[GGA-PBEsol] ZrMoZn4 (space group F-43m), +1% biaxial strain in the (111) plane: lowest optical phonon at the zone centre (negative if imaginary) = 96.04 cm⁻¹
[r²SCAN] ordered Ga₀.₂Al₀.₈P₀.₂As₀.₈ (space group #44), at 1.5 GPa: lowest optical phonon at the zone centre (negative if imaginary) = 79.48 cm⁻¹, mean electronic relative permittivity = 8.453, long-wavelength refractive index (mean over directions) = 2.907
[GGA-PBEsol] V2GeSn (space group Pmm2): lowest optical phonon at the zone centre (negative if imaginary) = -136.1 cm⁻¹
[GGA-PBEsol] ordered CsIn₀.₅Ga₀.₅H₂ (space group #38): lowest optical phonon at the zone centre (negative if imaginary) = 49.95 cm⁻¹
[r²SCAN] CuMg₂Sc₂ (space group #139), -0.5% uniaxial strain along [100]: lowest optical phonon at the zone centre (negative if imaginary) = 122.3 cm⁻¹
[r²SCAN] As₂GeZn (space group #33): lowest optical phonon at the zone centre (negative if imaginary) = 56.83 cm⁻¹
[GGA-PBEsol] Al₄Sb₃Se (space group #25): lowest optical phonon at the zone centre (negative if imaginary) = 32.94 cm⁻¹
[PET-OMat-S (machine-learned potential)] ordered HfGe₀.₂₅Sn₀.₇₅ (space group #215): lowest optical phonon at the zone centre (negative if imaginary) = -29.67 cm⁻¹
[GGA-PBEsol] Be₂Cd₂HgS₅ (space group #160): lowest optical phonon at the zone centre (negative if imaginary) = 19.07 cm⁻¹
[r²SCAN] MoNb₅ (space group #65), -2.4% uniaxial strain along [010]: lowest optical phonon at the zone centre (negative if imaginary) = 125.9 cm⁻¹
[GGA-PBEsol] HfWTi2Si4 (space group Pm): lowest optical phonon at the zone centre (negative if imaginary) = 113.7 cm⁻¹
[HSE] MnP-type WP (space group Pnma): lowest optical phonon at the zone centre (negative if imaginary) = 127.4 cm⁻¹
[PET-MAD-S 1.6+D3(BJ) (machine-learned potential)] orthorhombic S₂Si, -3% uniaxial strain along [100]: lowest optical phonon at the zone centre (negative if imaginary) = 85.56 cm⁻¹
[r²SCAN] AgCu₂SbTe₄ (space group #121), +1.5% biaxial strain in the (110) plane: lowest optical phonon at the zone centre (negative if imaginary) = 39.65 cm⁻¹
[GGA-PBEsol] ordered AlAs₀.₈Sb₀.₂ (space group #160): lowest optical phonon at the zone centre (negative if imaginary) = 42.53 cm⁻¹
[MACE-MPA-0 (machine-learned potential)] Ir₆RuV (space group #123): lowest optical phonon at the zone centre (negative if imaginary) = 104.6 cm⁻¹